crystal	space group	theory	maximum e_33 over all directions [C/m²]	maximum longitudinal piezoelectric strain coefficient [pC/N]	largest shear piezoelectric modulus d [pC/N]	abs(d_h) [pC/N]	maximum g_33 over all directions [mV m/N]	maximum k_t² [%]
Bi12MnO20	C2, no. 5	r2SCAN+U and PBEsol+U	1.32	26.4	48.7	10.4	66.0	5.6
delta1-lithium zinc orthophosphate	-	DFT (r2SCAN)	0.18	2.3	4.2	0.4	44.8	0.6
MgZnS2	R3m, no. 160	DFT (r2SCAN)	0.25	3.4	6.4	0.0	50.0	0.8
CaMg2CrN4	Pmn21	DFT (r2SCAN)	0.94	11.2	17.4	2.0	84.1	4.3